DFT results

the reaction CHCHCHC* → CHCHC* + CH* on Ru(0001) precovered with 11.8 O per nm² (1.02 nm² cell) was studied in harmonic transition-state theory on rev-vdW-DF2 (remark: this method missed its lab check on clean surfaces' barriers), where its lg(k_fwd/s⁻¹) at 200 °C equals 3.0, its lg(k_fwd/s⁻¹) at 300 °C equals 4.7 and its lg(k_fwd/s⁻¹) at 400 °C equals 6.0. the reaction MoF5* + Si* → MoF4* + SiF* on Si-terminated tetragonal MoSi2(112) was studied in harmonic transition-state theory on r2SCAN+rVV10//rev-vdW-DF2 (remark: the same calculation in rev-vdW-DF2 missed its lab check on barriers; further bonds break past the saddle), where its log10 k_fwd (s⁻¹ per site, unit coverages) at 200 °C equals 3.0, its log10 k_fwd (s⁻¹ per site, unit coverages) at 300 °C equals 4.8 and its log10 k_fwd (s⁻¹ per site, unit coverages) at 400 °C equals 6.1. the step in which adsorbed NH3 and adsorbed I react to give adsorbed NH2 and adsorbed HI on Mo(321) was studied in harmonic transition-state theory on r2SCAN+rVV10//rev-vdW-DF2 (remark: the same calculation in rev-vdW-DF2 missed its lab check on barriers), where its log10 k_fwd (s⁻¹ per site, unit coverages) at 200 °C equals -3.0, its log10 k_fwd (s⁻¹ per site, unit coverages) at 300 °C equals -0.4, its log10 k_fwd (s⁻¹ per site, unit coverages) at 400 °C equals 1.5 and its 300 °C reverse rate constant per site at unit coverages, log10(k/s⁻¹) equals 10.2. Within harmonic transition-state theory on RPBE//rev-vdW-DF2, the step in which adsorbed CNC(CH3)NCHO and adsorbed O react to give adsorbed CNC(CH3)NCO and adsorbed OH on Ir(111) is found to have a log10 k_fwd (s⁻¹ per site, unit coverages) at 200 °C of -6.6, a log10 k_fwd (s⁻¹ per site, unit coverages) at 300 °C of -2.9, a log10 k_fwd (s⁻¹ per site, unit coverages) at 400 °C of -0.3 and a 300 °C reverse rate constant per site at unit coverages, log10(k/s⁻¹) of -4.7. the Al-terminated γ-TiAl(110) surface reaction TiF4* + Al(CH3CH(CH2)CH3)3* → TiF3* + Al(CH3CH(CH2)CH3)3F* was studied in harmonic transition-state theory on optB88-vdW//rev-vdW-DF2 (remark: the same calculation in rev-vdW-DF2 missed its lab check on barriers; a lower path, on which other bonds change too, may exist; a much lower path may exist; further bonds break past the saddle), where its log10 k_fwd (s⁻¹ per site, unit coverages) at 200 °C equals -7.5, its log10 k_fwd (s⁻¹ per site, unit coverages) at 300 °C equals -3.6, its log10 k_fwd (s⁻¹ per site, unit coverages) at 400 °C equals -0.9 and its 300 °C reverse rate constant per site at unit coverages, log10(k/s⁻¹) equals -4.6. the reaction CoCp(CO)* → Co(CO)* + (Cp)* on Si-terminated CoSi2(111) was studied in harmonic transition-state theory on r2SCAN+rVV10//rev-vdW-DF2 (remark: the same calculation in rev-vdW-DF2 missed its lab check on barriers), where its lg(k_fwd/s⁻¹) at 200 °C equals 7.8, its lg(k_fwd/s⁻¹) at 300 °C equals 8.8, its lg(k_fwd/s⁻¹) at 400 °C equals 9.4 and its 300 °C reverse rate constant per site at unit coverages, log10(k/s⁻¹) equals 4.2. Within harmonic transition-state theory on optB88-vdW//rev-vdW-DF2, the reaction HCO* → CH* + O* on Rh(111) precovered with 4.0 CHC per nm² (1.01 nm² cell) (remark: the same calculation in rev-vdW-DF2 missed its lab check on clean surfaces' barriers; the surface itself rearranges; the layer rearranges into a lower form than its reference; counts from the reactant's rearranged layer) is found to have a lg(k_fwd/s⁻¹) at 200 °C of -4.5, a lg(k_fwd/s⁻¹) at 300 °C of -1.4 and a lg(k_fwd/s⁻¹) at 400 °C of 0.8. Within harmonic transition-state theory on r2SCAN+rVV10//rev-vdW-DF2, the surface reaction NH3_ads → NH2_ads + H_ads on CoAl(110), Al/Co termination (remark: the same calculation in rev-vdW-DF2 missed its lab check on barriers; the slab's lower magnetic state isn't used) is found to have a lg(k_fwd/s⁻¹) at 200 °C of 3.7, a lg(k_fwd/s⁻¹) at 300 °C of 5.2, a lg(k_fwd/s⁻¹) at 400 °C of 6.3, a 300 °C reverse rate constant per site at unit coverages, log10(k/s⁻¹) of 0.6 and a log₁₀ of the surface reaction probability per collision from the gas phase at 300 °C of -1.3. Within harmonic transition-state theory on r2SCAN+rVV10//rev-vdW-DF2, PO_ads → O_ads + P_ads on RhAl(110), Al/Rh-terminated (remark: the same calculation in rev-vdW-DF2 missed its lab check on barriers) is found to have a lg(k_fwd/s⁻¹) at 200 °C of 6.3, a lg(k_fwd/s⁻¹) at 300 °C of 7.5, a lg(k_fwd/s⁻¹) at 400 °C of 8.3 and a 300 °C reverse rate constant per site at unit coverages, log10(k/s⁻¹) of 6.2. Within harmonic transition-state theory on optB88-vdW//rev-vdW-DF2, I loss from Ta(NH)I* to give Ta(NH)* and I* on the N-terminated (10-11) facet of epsilon-TaN (remark: the same calculation in rev-vdW-DF2 missed its lab check on barriers) is found to have a lg(k_fwd/s⁻¹) at 200 °C of 10.0, a lg(k_fwd/s⁻¹) at 300 °C of 10.4, a lg(k_fwd/s⁻¹) at 400 °C of 10.7 and a 300 °C reverse rate constant per site at unit coverages, log10(k/s⁻¹) of 10.5. Within harmonic transition-state theory on rev-vdW-DF2, the elementary step SiH3N(C(CH3)(NCH3))(CH3)* → SiH2N(C(CH3)(NCH3))(CH3)* + H* on the (111) surface of copper (remark: this method missed its lab check on barriers; it probably has a faster way to split) is found to have a lg(k_fwd/s⁻¹) at 200 °C of 13.0, a lg(k_fwd/s⁻¹) at 300 °C of 13.1, a lg(k_fwd/s⁻¹) at 400 °C of 13.1, a 300 °C reverse rate constant per site at unit coverages, log10(k/s⁻¹) of 7.0 and a log₁₀ of the surface reaction probability per collision from the gas phase at 300 °C of 0.0.